- 2H-WSe2 in P63/mmc, N on Se's site next to P on Se's site, 2H polytype, at the measured lattice, charge 0, C1 symmetry, local vibrational mode: the 2nd highest of 7: r2SCAN meta-GGA share of the mode's kinetic energy (on the defect's N) 0.94, share of the mode's kinetic energy (on a W 1.99 Å from the defect's N) 0.02, angle of the motion from the c axis (for the defect's N) 17 degrees
- bimolecular gas-phase exchange SiF$_{4}$ + SiCl$_{4}$ → SiClF$_{3}$ + SiCl$_{3}$F: CCSD(T)//ωB97X-D3(BJ) (remark: not checked against measurements) reaction enthalpy at 298 K 5.0 kJ/mol